1. Cu1 Mo1 Ni2 (I4/mmm): r2SCAN maximum on-site magnetic moment 0.39 μ_B, magnetization 0.28 T, Fermi-level spin polarization magnitude 27 %, energy by which FM order is favored over the best competing order 16 meV per magnetic atom
2. ordered AgThNTe0.5Se0.5 (P4/nmm): HSE06 calculated band gap E_g 1.34 eV
3. C3 Li1 N8 Na1 Ti3 (Cm), double counting: fixed, bands: r2scan, kelvin: 600: r²SCAN+DMFT at 600 K with a fixed double counting relative DMFT spectral weight of the magnetic ions at the poorer gap edge (taken as 0 for no gap or a gap set by a wide band) 0.00 %
4. half-Heusler YAuSn (F-43m): HSE06 (remark: without spin-orbit coupling) calculated band gap E_g 0.19 eV
5. Co3 N5 W1 (Cm): r2SCAN mean atomic volume 10.3 Å^3/atom
6. Ge2 Se3 (C2): r²SCAN+rVV10 enthalpy of formation -0.24 eV/atom
7. C3 Ca2 O1 Sr1 (Pnma): r2SCAN enthalpy of formation -0.99 eV/atom
8. N4 Na1 Ta1 W1 (I-4): r2SCAN calculated density 5.92 g/cc, E_hull (compound itself excluded from the hull) 81 meV atom⁻¹, crystal binding energy relative to isolated atoms 5.92 eV/atom
9. CuCrF8 (Cmcm): the RPA on the spins' coupling (on r²SCAN+U's orbitals) RPA ferromagnetic stabilization energy -58 meV per magnetic atom
10. SrW2Ni (P21/m): r2SCAN enthalpy of formation 0.07 eV/atom
11. Mg2 Se4 Zr1 (Cmmm): r²SCAN+rVV10 enthalpy of formation -1.49 eV/atom
12. As4 Cs1 Sr4 Y1 (P1), spin polarisation off: r2SCAN calculated density 3.46 g/cc, crystal binding energy relative to isolated atoms 3.49 eV/atom
13. magnesium metasilicate (Cmme): a fit to the RPA's screening (on r²SCAN's bands) screening wave vector 1.34 Å⁻¹
14. orthorhombic iodine (Cmce): r²SCAN+rVV10 calculated density 5.14 g/cc, E_hull (compound itself excluded from the hull) 1 meV atom⁻¹, crystal binding energy relative to isolated atoms 1.42 eV/atom; vs experiment: density 4.94 g/cm³ (orthorhombic, 293 K), cohesive energy 1.1065 eV per atom (enthalpy of atomisation)
15. In1 Sb1 Te1 Zn1 (P3m1): r²SCAN+rVV10 shear modulus of elasticity 19 GPa, Young's modulus E 50 GPa
16. F6 H1 Li1 Ti1 (C2/c): HSEsol mean atomic volume 14.9 Å^3/atom